Computed values

| Formula | Space group | System | Functional | Result |
|---|---|---|---|---|
| Fe$_2$CoGe | P4/mmm | +1% (100) biaxial strain, out-of-plane dimension fixed | DFT (r2SCAN) | lowest optical phonon at the zone centre (negative if imaginary) 153.0 cm⁻¹ |
| Cd$_3$HgZn$_3$Se$_7$ | R3m | - | DFT-PBEsol | lowest optical phonon at the zone centre (negative if imaginary) 17.30 cm⁻¹; mean lattice thermal conductivity at 300 K 1.897 W/(m K); lattice thermal conductivity across the c axis at 300 K 2.270 W/(m K); mean lattice thermal conductivity at 300 K with a single isotope of each element 1.930 W/(m K) |